Q: What does r²SCAN+rVV10 give for the reaction H* + Br* → HBr(g) (recombinative desorption) at the two atoms of one dimer (Si-H and Ge-Br) on otherwise H-covered Si(001)-2×1 (2.36 nm² cell) (remark: this method missed its lab check on barriers; the saddle may be that of another motion)?
A: The E<sub>a</sub> is 2.51 eV, the E<sub>a</sub>,rev (from adsorbed products) is 0.01 eV and the overall barrier height, largest energy difference between any state and a later, higher one, counting desorption is 2.70 eV.

Q: What does ωB97M-V//r²SCAN+rVV10 give for the reaction OH* + APTES → C9H22NO3Si* + H2O (APTES = (3-aminopropyl)triethoxysilane) on SiOCH model surface of methylated a-SiO<sub>2</sub> (2.8 Si-CH<sub>3</sub>/nm², 1.4 OH/nm²) (supercell area of 1.45 nm²) (remark: r2SCAN+rVV10 missed its lab check on barriers; one patch of a glass that a learned potential made; the slab may have a lower form)?
A: The ΔE‡ (from the adsorbed state) is 1.80 eV and the energy of the transition state with respect to the separated reactants is 0.31 eV.

Task: estimate the HSE06-D3(BJ)//r²SCAN+rVV10 result for the etch step (*C)3Si(OH) + HBr(g) → (*C)2SiBr(OH) + *CH (HBr breaking the Si-C back bond) on OH-terminated 4H-SiC(0001) (one OH per surface Si atom) (in-plane cell area of 0.98 nm²) (remark: r2SCAN+rVV10 missed its lab check on barriers; on the hexagonally stacked one of this polytype's two terraces).
Answer: intrinsic activation barrier (referenced to the adsorbed reactants) 3.80 eV, energy of the transition state with respect to the infinitely separated reactants 3.47 eV, back-reaction barrier from an intermediate 0.85 eV and E<sub>a</sub>,overall (largest value of later-state energy minus earlier-state energy) 3.80 eV

Task: estimate the RPBE//r²SCAN+rVV10 result for the reaction aniline → C6H6N* + H* (by C-H scission) on bare WC(0001), ending in W (supercell area of 0.88 nm²) (remark: r2SCAN+rVV10 missed its lab check on barriers).
Answer: ΔE‡ (from the adsorbed state) 1.29 eV and energy of the transition state with respect to the separated reactants 0.15 eV

Task: estimate the RPBE//r²SCAN+rVV10 result for the ligand transfer O* + CCl4 → O-CCl3* + Cl*, which hands Cl to a top Zr atom (originally bonded to 6 O) on pristine monoclinic ZrO<sub>2</sub>(-111) (cell area 1.33 nm²) (remark: not checked against measurements; the barrier may be largely the molecule's release from another site; the ligand ends on another atom; the saddle may be that of another motion).
Answer: ΔE‡ relative to the adsorbed state 1.31 eV, E<sub>TS</sub> − E<sub>separated</sub> reactants 1.66 eV, reverse activation barrier, E<sub>a</sub>,rev 3.02 eV and overall barrier height, max(E<sub>j</sub> − E<sub>i</sub>) for state j after state i 1.66 eV

Q: What does RPBE//r²SCAN+rVV10 give for the etch step *RuBr + *Br → RuBr2(g) (the Ru is an adatom, and takes Br from the terrace) on Ru(0001) with 4.0 Br per nm² on its terrace (1.01 nm² cell) (remark: not checked against measurements; a higher saddle may lie on the way)?
A: The E<sub>a</sub> is 0.45 eV and the reverse activation barrier relative to the adsorbed products is 0.11 eV.

Task: estimate the rev-vdW-DF2//r²SCAN+rVV10 result for the reaction Si3H8(g) → SiH(SiH3)2* + H* (dissociative adsorption) at neighbouring atoms of two dimers in one row (bare Si and bare Si) on clean Si(001)-(2×1) (surface supercell of 2.36 nm²) (remark: r2SCAN+rVV10 missed its lab check on barriers; a barrierless path may exist; a state with two lone dangling bonds may have a lower, spin-polarized form).
Answer: transition-state energy relative to the adsorbed state 0.39 eV, E<sub>TS</sub> − E(separated reactants) -0.34 eV, barrier for the reverse reaction 1.84 eV and overall kinetic barrier (largest cumulative energy climb between any state and a later one) 0.39 eV

Task: estimate the r²SCAN+rVV10 result for the reaction Ti-O + H2O → Ti-OH + H-O of one molecule with one Ti-O bond in vitreous TiO<sub>2</sub> (at the bond giving the lowest saddle point located) (remark: barely checked against measurements; a learned potential made the glass; probably about 0.2 eV too low, to judge by coupled cluster on molecules; the search is unsure in glasses with a metal; the attacked bond doesn't fully break).
Answer: E<sub>TS</sub> − E(lowest state of the molecule beside the bond) 0.59 eV

Task: estimate the RPBE//r²SCAN+rVV10 result for the reaction triazole → C2H2N3* + H* (by N-H scission, with the H going to the surface's N; triazole = 1,2,4-triazole) on bare TiN(100) (1.16 nm² cell) (remark: r2SCAN+rVV10 missed its lab check on barriers; its electronic state is in doubt).
Answer: ΔE‡ (from the adsorbed state) 0.30 eV

Task: estimate the HSE06-D3(BJ)//r²SCAN+rVV10 result for the reaction N-H* + PH2(tBu) → N-PH2* + isobutane (PH2(tBu) = (tert-butyl)phosphine) on amorphous Si<sub>3</sub>N<sub>4</sub> with surface densities of 4.3 NH<sub>2</sub> and 4.3 NH per nm² (supercell area of 1.16 nm²) (remark: r2SCAN+rVV10 missed its lab check on barriers; its edge-sharing tetrahedra may be unusually reactive; one patch of a glass that a learned potential made; the slab has a lower form).
Answer: ΔE‡ (from the adsorbed state) 2.71 eV and energy of the transition state with respect to the separated reactants 2.06 eV

Task: estimate the rev-vdW-DF2//r²SCAN+rVV10 result for the reaction OH* + CF3C2H4SH → C3H4F3S* + H2O on amorphous Al<sub>2</sub>O<sub>3</sub> with 7.2 OH/nm² (supercell area of 1.11 nm²) (remark: r2SCAN+rVV10 missed its lab check on barriers; a lower path may exist; one patch of a glass that a learned potential made; the slab has a lower form).
Answer: ΔE‡ (from the adsorbed state) 0.88 eV and energy of the transition state with respect to the separated reactants 0.03 eV

Q: What does PBE0-D3(BJ) on r²SCAN+rVV10 geometries give for the reaction Ti-O + H2O → Ti-OH + H-O of one molecule with one Ti-O bond in vitreous TiSi<sub>2</sub>O<sub>6</sub> (single typical site, bond length 1.81 Å, target Ti coordination: 4 O, leaving O coordination: 1 Si and 1 Ti, angle to the bond at O: 155°) (remark: barely checked against measurements; a learned potential made the glass; other bonds change too; probably about 0.2 eV too low, to judge by coupled cluster on molecules; the search is unsure in glasses with a metal; the attacked bond doesn't fully break)?
A: The E<sub>TS</sub> − E(lowest state of the molecule beside the bond) is 0.76 eV.

Q: What does HSE06-D3(BJ)//r²SCAN+rVV10 give for the reaction 2 Sb (top layer) → Sb2(g) + a dimer vacancy (desorption of a group V dimer) at the two atoms of one dimer (bare Sb and bare Sb) on clean Si(001)-(2×1) under +3.0% biaxial strain (surface supercell of 2.51 nm²) (remark: not checked against measurements; no saddle was found)?
A: The E<sub>a</sub> is 6.39 eV.

Q: What does ωB97M-V//r²SCAN+rVV10 give for the etch step *In + *OH + HF(g) + HF(g) → *In-F + HF(g) + H2O(g) (HF turning OH into H2O, with a second HF as the proton's relay, with its F going to In) on amorphous InGaZnO4 with 6.9 OH per nm² (1.16 nm² cell) (remark: not checked against measurements; a higher saddle may lie on the way; one patch of a glass that a learned potential made; the saddle covers only a later part of the step; the surface is metastable, as it has a lower form)?
A: The energy barrier from the start of the reaction path is 0.05 eV, the E<sub>TS</sub> − E<sub>separated</sub> reactants is -1.57 eV and the maximum energy climb along the path through desorption, from any state to a later one is 1.25 eV.

Task: estimate the ωB97M-V//r²SCAN+rVV10 result for the reaction O-H* + SiH2(NEt2)2 → O-SiH2(NEt2)* + HNEt2 (first ligand exchange) on hydroxylated m-HfO<sub>2</sub>(-111) (2.3 terminal OH nm⁻², 2.3 bridging OH nm⁻²) (surface supercell of 1.31 nm²) (remark: r2SCAN+rVV10 missed its lab check on barriers; a barrierless path may exist; a higher saddle may lie on the way; a lower path may exist; the reference surface relaxed to a lower form).
Answer: transition-state energy relative to the adsorbed state 0.33 eV, E<sub>TS</sub> − E(separated reactants) -1.03 eV and overall barrier height, largest energy difference between any state and a later, higher one, counting desorption 1.13 eV

Q: What does rev-vdW-DF2//r²SCAN+rVV10 give for the reaction MoCl5 → MoCl4* + Cl* at a full inhibitor layer of phenol (bound by phenol → C6H5O* + ½ H2; 2.6 per nm²) on bare (110) face of molybdenum (supercell area of 1.54 nm²) (remark: not checked against measurements; the adsorbed precursor is ionized, so this holds only at about one per cell)?
A: The ΔE‡ (from the adsorbed state) is 0.67 eV.